Q: What does r2SCAN give for orthorhombic BaCl2 (Pnma, no. 62) (at the lattice parameters of BaBr2)?
A: The lowest q = 0 optical phonon frequency ν_opt (minus sign if imaginary) is 22.99 cm-1, the ε∞ (isotropic average) is 2.760 and the isotropically averaged refractive index n(λ → ∞) is 1.661.
In the lab, unstrained BaCl2 (α, Pnma) shows a refractive index of 1.736.

Q: What does SevenNet-l3i5 (machine-learned potential) give for rhombohedral ScGaAl2O6 (R3, no. 146)?
A: The lowest q = 0 optical phonon frequency ν_opt (minus sign if imaginary) is 194.3 cm-1.